Calculated properties

When an In atom (with a share of the trapped electrons; neighbours O at 2.07, 2.18 and 2.38 Å; nearest metal Ga at 2.81 Å; 4.03 Å from the defect) at an O vacancy holding one H (charge -1; as H on metal; the missing O was bonded to 3 In and 1 Zn; nearest metals In at 2.1 Å, Zn at 2.3 Å, In at 2.5 Å, In at 2.8 Å and Ga at 3.0 Å) in InGaZnO4 (amorphous) is calculated with LAK ΔSCF on r²SCAN geometries (remark: not checked against measurements; a learned potential made the glass; it may ionize in a larger cell; metals trap two of the electrons, and in HSE06 such forms are almost never as stable as charge +1; includes a lasting rearrangement of the glass; without the cell's charged background, about 0.2 eV higher per unit of positive charge), the core-level In 3d binding-energy shift (relative to its element's mean in the defect-free film) is -0.49 eV.

We ran DFT (PBEsol) on the band of the O-H stretch of OH bonded to Si (2 modes per cell) on amorphous SiO2 with 4.1 OH per nm² (1.5 nm² cell) (remark: not checked against measurements; one small patch, and a learned potential made the glass) and found that its infrared intensity (per cell, field normal to the surface) is 67 km/mol.